We ran GGA-PBEsol on V2Ni5Pd5 (Pmmm, no. 47) and found that its density of states N(E) averaged over approximately EF ± 0.4 eV is 1.116 states/eV per atom.

When Mg2TiSiN4 (Pm, no. 6) is calculated with HSE06 hybrid DFT, the energy relative to the Pmn21 ordering is 25.81 meV per atom.

When Yb2FeH6 (Fm-3m) is calculated with PET-OMat-S (machine-learned potential), the frequency of the lowest Γ-point optical mode (negative values denote imaginary frequencies) is 117.4 cm⁻¹.

We ran r2SCAN meta-GGA on SrCaSe4 (Imma, no. 74) (remark: doubtful: it includes the strain energy of another functional's geometry) and found that its heat of formation is -1.43 eV per atom.